[HSE06@PBE] zinc-blende AlAs (F-43m): calculated bandgap = 2.14 eV; vs experiment: band gap = 2.2 eV (298 K)